DFT results

Task: estimate the r2SCAN+rVV10 result for the band of the rock of CH3 bonded to Al (mixed with the rock of CH3 bonded to Al and Mo; the higher in wavenumber of 2 such; one mode per cell) at the reacting site after the step AlMe3 → AlMe2* + Me* on bare Mo(110) surface (1.1 nm² supercell) (remark: the product may have lower forms).
Answer: contrib. of named motion to band 70 %

Task: estimate the r2SCAN ΔSCF on r2SCAN+rVV10 geometries result for a surface Hf atom (bonded to 6 O, and to Cl of the adsorbate; 1.2 Å below the adsorbate-free surface's top heavy atom) beside the adsorbed product of the step O-H* + Si2Cl6 → O-Si(SiCl3)Cl2* + HCl (SiCl3 = trichlorosilyl) on hydroxylated m-HfO2(001) slab with 7.6 bridge-bonded OH per nm² of surface (surface concentration Γ = 0.95 nm⁻²) (remark: its lab check passed, but had no case like this; its calibration, in a metal, may not carry over; the product may have lower forms; less sure for a transition metal in a compound).
Answer: binding energy Eb of the hafnium 4f7/2 level with respect to the vacuum level of the surface without adsorbates (calibrated to one measured line) 21.78 eV

Q: What does r2SCAN+rVV10 on r2SCAN geometries give for one impact of a neutral 25 eV Xe atom on reconstructed variant of F-bearing amorphous SiO2 (normal incidence, impact line 0.56 Å from a F atom 1.4 Å below the top and 0.92 Å from a Si atom 2.3 Å below the top, slab at 0 K, at peak force on the projectile) (remark: not checked against measurements; one trajectory, not a mean; a learned potential made the glass)?
A: The potential energy change ΔE_pot from the resting slab and far-off projectile is 4.30 eV.

Task: estimate the transition-state theory on RPBE//r2SCAN+rVV10 result for the reaction O-SiH(NMe2)2* + H2O → O-SiH(NMe2)(OH)* + HNMe2 (co-reactant's ligand exchange; following O-H* + SiH(NMe2)3 → O-SiH(NMe2)2* + HNMe2; the grafted Si is bonded to one O of the surface) on hydroxylated Al2O3(0001) of the α phase, with 15.3 bridging OH groups per nm² (1.37 nm² surface cell) (remark: r2SCAN+rVV10 missed its lab check on barriers; a higher saddle may lie on the way).
Answer: log10 k for the surface reaction of the adsorbed reactant (k in s⁻¹, 300 °C) -4.2 and log10 k for the surface reaction of the adsorbed reactant (k in s⁻¹, 400 °C) -1.8

Task: estimate the r2SCAN+rVV10 + transition-state theory with a kT/h prefactor result for a •O=Al2 center near the interface of a-Al2O3 with single-layer MoS2 (1.7 Å into the amorphous Al2O3 from interface 1, total charge 0, reaction: O-H + H′2 → O-H′ + HH′) (remark: one path at one site in one model; an end point may not be fully relaxed; more than one step, with one saddle converged; not checked against measurements).
Answer: log10(k_reverse [s⁻¹]) at 125 °C, incl. ZPE -0.8 and log10(k_reverse [s⁻¹]) at 400 °C, incl. ZPE 5.1

Task: estimate the PBEsol ΔSCF on r2SCAN+rVV10 geometries result for an O atom (bonded to C and Si, and to Ti of the surface; one of 2 alike) of intact adsorbed Si(OEt)4 on bare C54-phase TiSi2(001) (surface concentration Γ = 0.64 nm⁻²) (remark: not checked against measurements; the thin slab distorts; the surface is metastable, as it has a lower form).
Answer: core-level O 1s binding-energy shift (relative to O bonded to C and Si in gaseous Si(OEt)4, after adding the adsorbate-free surface's work function) -1.97 eV

Task: estimate the DFT (r2SCAN) result for a freestanding 0.74-nm-diameter nanowire oriented along the [111] direction of Mo3Al in Pm-3n, #223 (24 atoms/cell, cell formula Al6Mo18) (remark: magnetic here, unlike the bulk, perhaps spuriously).
Answer: average relaxation-induced bond strain with respect to the ideal as-cut geometry -2.6 % and max. NW cross-sectional width (nucleus to nucleus) 6.2 Å

Task: estimate the ωB97M-V//ωB97X-D3(BJ) result for the gas-phase abstraction Hf(N(CH3)2)3Cp + H → Hf(CH3NCH2)(N(CH3)2)2Cp + H2 (remark: this method missed its lab check on activation energies).
Answer: enthalpy of activation at 298 K (doublet pathway, from separated reactants) 6.9 kJ mol⁻¹

Task: estimate the r2SCAN+rVV10 result for the band of the Al-O stretch of OH bonded to Al (mixed with the bend of OH bonded to Al; 3 modes per cell) at the reacting site before the step O-H* + SiMe3(NMe2) → O-SiMe3* + HNMe2 on OH/H-terminated AlN(10-10) (one OH on each surface Al, one H on each surface N) (0.9 nm² supercell).
Answer: intensity-weighted harmonic frequency ΣI_iω_i/ΣI_i 786 cm⁻¹ and harmonic frequency of the deuterated isotopologue (D replacing H) 793 cm⁻¹

Task: estimate the r2SCAN-D4//ωB97X-D3(BJ) result for the protolysis of CpRh(CO)2 by HBr in the gas phase, giving RhBr(CO)2 and cyclopentadiene (remark: the same calculation in ωB97M-V missed its lab check on activation energies; the saddle lies below the separated products; a lower saddle may exist).
Answer: enthalpy barrier at 298 K with respect to the free reactants on the singlet potential energy surface 74.5 kJ mol⁻¹

Q: What does PBEsol on r2SCAN geometries give for a Ca-for-Zr substitution in ZrSi2 in Cmcm, #63 (remark: not checked against measurements)?
A: The solution energy of Ca relative to bulk Ca and bulk Zr is 1.77 eV.

Q: What does RPBE ΔSCF on r2SCAN+rVV10 geometries give for a surface Ti atom (bonded to 5 N, and to Si of the adsorbate; level with the adsorbate-free surface's top heavy atom) beside intact adsorbed SiH3 on bare TiN(100) surface (surface concentration Γ = 0.86 nm⁻²) (remark: its lab check passed, but had no case like this)?
A: The Ti 2p3/2 BE shift from the substrate signal is 0.07 eV.

Task: estimate the rev-vdW-DF2 result for CH4 adsorbed on Al/Cu-terminated θ-CuAl2(101).
Answer: carbon–hydrogen bond length in the adsorbate 1.10 Å

Q: What does r2SCAN+rVV10 give for the etch step F(g) → F (on the site's own Ge), with the surface's Ge-Si and Ge-F parted, and Si-F formed (the first reaction of F• near the Ge-Si back bond of (*Si)GeF3; once the site has reacted with 2 F2) on Si0.5Ge0.5(100)-(2×1), with one F on each dimer atom (at a site where one Ge atom starts bonded to F at 1.70, F at 1.75, F at 1.75, F at 2.28, Si at 2.37 Å, 1.22 nm² cell) (remark: one random arrangement of the alloy)?
A: The ΔZPE of reaction (separated reactants → product) is 0.06 eV.

Task: estimate the DD-PBE0 on HSE06 geometries result for the F-F pair (F_O–F_O) in ordered Hf0.5Zr0.5O2 in Pc, #7 (polar orthorhombic phase, Hf and Zr in alternate (001) planes, charge -1, spin 1/2, on the O site with 1 Hf and 2 Zr at a mean 2.11 Å and the O site with 1 Hf and 2 Zr at a mean 2.11 Å, about C1 symmetry, nucleus: Zr with 5 O at 2.17 to 2.80 Å and 2 F at 2.20 to 2.32 Å, with the most spin) (remark: hardly checked against measurements for such a metal; this charge is never the stable one; much of the isotropic part may be the PAW potential's error; the isotropic part is numerically unsure by about 3 MHz; the orbital term is left out, and may be large; the isotropic part lacks core polarization).
Answer: isotropic hyperfine parameter a for zirconium-91 14.7 MHz

Task: estimate the DFT (r2SCAN) result for the O-O pair (O_i–O_i) in beta-Si3N4 (total spin moment of 0 μB in the 0 charge state and 1 μB in the -1 charge state, with a metastable structure in the 0 charge state) (remark: this method missed its lab check).
Answer: trap level Et − Ev (-/0) 1.06 eV and trap depth Ec − Et (-/0) 3.93 eV

Q: What does HSE06 on r2SCAN geometries give for an O atom (bonded to 1 In and 3 Zn; 2.11 Å from the defect) at interstitial H (charge +1; as a hydroxyl; nearest metals Zn at 2.5 Å, Zn at 2.5 Å, Zn at 2.5 Å, Zn at 2.6 Å and Zn at 2.8 Å) in amorphous In-Ga-Zn oxide (In:Ga:Zn = 5:1:6) (remark: such values missed their lab check; a learned potential made the glass; includes a lasting rearrangement of the glass)?
A: The electric quadrupole coupling constant C_Q of the O-17 nucleus is -2.15 MHz.

Task: estimate the RPBE//r2SCAN+rVV10 result for the reaction Zn(OiPr)* + F* → Zn vacancy + ZnF(OiPr)(g) at a top Zn atom (originally bonded to 5 F) on ZnF2(110) (surface unit cell of 1.65 nm²) (remark: not checked against measurements).
Answer: etch product desorption energy 1.70 eV

Q: What does r2SCAN+rVV10 give for hexafluorobutadiene adsorbed on bare MgO(100) (0.71 intact molecules per nm²) (remark: at best metastable, as a reacted form is lower in r2SCAN+rVV10)?
A: The min. d(C–Mg), adsorbate C to surface Mg is 2.45 Å, the min. d(F–Mg), adsorbate F to surface Mg is 2.08 Å, the min. d(C–O), adsorbate C to surface O is 1.35 Å, the maximum adsorption-induced C–F bond length change is 0.168 Å and the largest change in C-C bond length on adsorption is 0.131 Å.

Task: estimate the RPBE + harmonic transition-state theory on rescaled r2SCAN geometries and vibrations result for Cl_i migration in Au in Fm-3m, #225 (remark: not checked against measurements; the small cell strains the interstitial, raising its energy; the small cell strains the saddle, raising its energy; the barrier differs much at the rougher settings that chose the path; most of the impurity would be trapped at vacancies, so a measured diffusivity would be lower).
Answer: log10 diffusivity (m²/s, T = 100 °C) -10.5, log10 diffusivity (m²/s, T = 400 °C) -8.5, log10 diffusivity (m²/s, T = 800 °C) -7.5, diffusion Ea (local Arrhenius slope, 400 °C) 0.34 eV and common logarithm of the diffusion frequency factor D₀ in m²/s at 400 °C -5.9

Task: estimate the harmonic transition-state theory on optB88-vdW//rev-vdW-DF2 result for the reaction chd* → cyclo[CH2CHCHCHCHCH]* + H* on Ir(111) precovered with 5.8 CO per nm² (1.03 nm² cell, chd: 1,3-cyclohexadiene) (remark: the same calculation in rev-vdW-DF2 missed its lab check on clean surfaces' barriers; the layer rearranges into a higher form than its reference, and a lower one may exist; any barrier to entering the layer is left out; may be too fast, as any rise to the separated fragments isn't counted).
Answer: log10 of the unblocked reaction probability per gas-surface encounter at 300 °C (no blocking by the layer) 0.0

Q: What does r2SCAN-D4//ωB97X-D3(BJ) give for the gas-phase OA reaction Rh(C2H4)2(acac) + CH4 ⟶ RhH(C2H4)2(acac)(CH3) (acac: acetylacetonate) (remark: the same calculation in ωB97M-V missed its lab check on activation energies)?
A: The enthalpy barrier at 298 K with respect to the free reactants on the singlet potential energy surface is 141.0 kJ mol⁻¹.

Task: estimate the rev-vdW-DF2 result for MoI on Si-terminated Mo3Si(110) with 11.8 preadsorbed Si atoms per nm² (1.35 nm² surface supercell) (remark: the surface itself rearranges).
Answer: minimum bond length from adsorbed-species molybdenum to surface silicon 2.50 Å, nearest-neighbour distance from adsorbate Mo to surface Mo 2.87 Å and molybdenum–iodine bond length in the adsorbate 2.72 Å

Q: What does LC-ωPBE-D3(BJ)/SMD//B3LYP-D4 give for Si–Ge scission in SiGe by F⁻(aq) with NH4⁺(aq) (cluster model: Si(GeH3)3-GeH3) (extra explicit H2O: 3, etchant: 1 mol/L, preassociated, mechanism: associative) (remark: this method missed its lab check)?
A: The Gibbs free energy of association of the separated reactants into the reactant complex at 25 °C is 24.0 kJ mol⁻¹, the ΔG_TS1 relative to the sum of the isolated reactants (Si–F bond making, T = 25 °C) is 82.4 kJ mol⁻¹, the ΔG of the first intermediate (adduct) vs. separated reactants at 25 °C is 76.2 kJ mol⁻¹, the ΔG_TS2 relative to the free reactants (Si-Ge breaking, T = 25 °C) is 115.4 kJ mol⁻¹, the Gibbs free energy of the second intermediate (bond cleaved, new group on the central atom) relative to the separated reactants at 25 °C is 110.0 kJ mol⁻¹ and the free energy at 25 °C of the third activated complex (2 hydrogen transfers) with the separated reactants taken as zero is 137.8 kJ mol⁻¹.

Task: estimate the B3LYP-D4/C-PCM result for the first transition state in the aqueous oxidation of the Si-Ge bond of Si(OH)-Ge at a corner of a ten-atom cage cut from silicon and capped with H, as on a (111) face, with Si elsewhere (a cluster model of SiGe) by peracetic acid (3 further explicit waters, etchant at 1 mol/L, multistep oxidation; at this point: Si-O forms and H transfer).
Answer: internuclear distance of the scissile Si–Ge bond to the leaving group 2.494 Å, imaginary frequency magnitude 104 cm⁻¹, interatomic distance r(Si-O) for the developing bond 2.178 Å and bond angle between the attacking and departing groups 175 degrees

Q: What does r2SCAN+rVV10 give for the removal of one surface atom as WBr4(g) on Br-adsorbed W(110) (θ = 10.6 Br/nm², initially adsorbate-free surface) (surface unit cell of 0.85 nm²) (remark: not checked against measurements; an upper bound)?
A: The ΔE_rem (minimum over sites found, any ligands supplied by the surface) is 4.52 eV.

Q: What does RPBE//rev-vdW-DF2 give for the splitting of surface-bound SiH3Cl into adsorbed SiH2Cl and one hydrogen adatom on the silicon-terminated (111) face of CoSi2 precovered with 9.9 chlorine atoms per square nanometer (1.12 nm² surface supercell) (remark: the layer has a lower arrangement that the search missed; the surface itself rearranges; the layer rearranges into a higher form than its reference, and a lower one may exist; may include a further rebuilding of the surface; DFT didn't follow the whole path)?
A: The ETS relative to the gas-phase reactant is 2.31 eV.

Task: estimate the DD-r2SCAN result for the B-Fe pair (B_Ga–Fe_Ga) in GaN (most stable geometry for each charge state) (remark: not checked against measurements).
Answer: minimum eigenvalue of the elastic dipole tensor P(q = +1), electron chemical potential at the VBM (positive for a defect that expands the host) -14.0 eV, second-largest principal value of the elastic dipole tensor Pij at q = +1 with the Fermi level at the valence band edge (positive sign for expansion) -9.9 eV and most positive principal value of the elastic dipole tensor for charge state +1, Fermi level pinned at the VBM (positive for an expansive defect) 0.0 eV

Q: What does r2SCAN+rVV10 give for La-substituted Pbca ZrO2 (antipolar orthorhombic), La/(all cations) = 6.25%, compensating O vacancy site fraction = 1.56% (coherent with the (111) plane of the polar phase at 0% biaxial strain, in its own most stable orientation, one SQS supercell (Zr30La2O63))?
A: The mean Bader charge on La atoms is 2.14 e, the mean Bader charge on Zr atoms is 2.68 e and the mean Bader charge on O atoms is -1.35 e.

Task: estimate the rev-vdW-DF2 result for the reaction WOCl4* → WOCl3* + Cl* on Si-terminated tetragonal WSi2(112) precovered with 3.2 N(CH3)2 per nm² (1.24 nm² cell) (remark: this method missed its lab check on clean surfaces' barriers; the layer rearranges into a higher form than its reference, and a lower one may exist; any barrier to entering the layer is left out).
Answer: ETS relative to the gas-phase reactant -1.13 eV

Task: estimate the DFT (r2SCAN) result for InN:Sn (P6_3mc, N_Sn = 4.5×10²⁰ cm⁻³, substitutional on 1.39% of the In sublattice) (periodic neutral impurities, r2SCAN lattice of the undoped host, spin-orbit coupling neglected) (remark: not checked against measurements).
Answer: relative band velocity at EF (doped/undoped, with the dopant-array band-folding correction) 1, spectral weight of the band crossing EF after unfolding 99 %, Sn contribution to the band at the Fermi level 0.7 % and wavefunction weight of the undoped band on the replaced atom at kF 0.6 %

Task: estimate the r2SCAN on HSE06 geometries result for the Mo-F pair (Mo_In–F_i) in bixbyite In2O3 in Ia-3, #206 (charge +1, spin 1/2, on the In site with 6 O at a mean 2.19 Å, about C1 symmetry, nucleus: F with 1 Mo at 2.07 Å, 2 In at 2.21 to 2.37 Å and 2 O at 2.30 to 2.36 Å, part of the defect, 2.07 Å from the atom with the most spin) (remark: in a test radical the isotropic part was over 25% off the all-electron value).
Answer: a_iso(¹⁹F) 20.8 MHz and ¹⁹F axial hyperfine parameter (A∥ − a_iso)/2 20.3 MHz